Mg4BaGe2 (#136) | r2SCAN | magnetization M: 0.0 Bohr magnetons per atom
W2Ni3Pt4 (C2/m) | r2SCAN | magnetization M: 0.0 Bohr magnetons per atom